When VBa<sub>2</sub>O<sub>4</sub> [P2<sub>1</sub>/c, no. 14] is calculated with r²SCANh, the heat of formation is -3.0 eV atom⁻¹.

We ran r²SCAN+rVV10 on ordered InAs<sub>0.5</sub>P<sub>0.5</sub> [P-4m2, no. 115] and found that its heat of formation is -0.4 eV atom⁻¹.

When a (210)-oriented surface of AgY<sub>3</sub> [Pnma, no. 62] is calculated with r2SCAN meta-GGA, the specific surface energy is 1.2 J/m^2.

When SnZrO<sub>4</sub> [P2/c, no. 13] is calculated with r2SCAN meta-GGA, the relative mass loss Δm/m<sub>0</sub> for the first O<sub>2</sub> release step is 11.7 %.

We ran HSE06 hybrid DFT on Ti<sub>3</sub>CaSr<sub>2</sub>O<sub>9</sub> [P4/mmm, no. 123] and found that its computed minimum vertical gap between the valence and conduction bands is 3.78 eV.

When Sn<sub>4</sub>CaTe<sub>5</sub> [I4/mmm, no. 139] is calculated with r²SCAN+rVV10, the V/N is 32 A^3/atom.

When a (101)-oriented surface of Ni<sub>5</sub>ThP<sub>2</sub> [Immm, no. 71] (nonmagnetic calculation) is calculated with r2SCAN meta-GGA, the WF is 4.6 eV.

When a (110)-oriented surface of V<sub>3</sub>P [P4<sub>2</sub>/n, no. 86] is calculated with r2SCAN meta-GGA, the specific surface energy is 2.2 J/m^2.